First-principles data

GaAs, (Si_Ga + O_As) complex, charge -1, spin 1/2, about Cs symmetry, nucleus: As with 4 Ga at 2.43 to 2.53 Å, 2.53 Å from the atom with the most spin, mean of 2 alike
functional: DD-PBE0 on HSE06 geometries
remark: this charge is never the stable one; the isotropic part lacks core polarization
A_iso(⁷⁵As): 108 MHz
b(⁷⁵As) (anisotropic hf term, A∥ = a + 2b): 10.1 MHz